DFT results

Q: What does r2SCAN give for BiSc4N2S (space group #187)?
A: The ε″ (interband, 3 eV) is 8.5 and the ε″ (interband, 5 eV) is 8.1.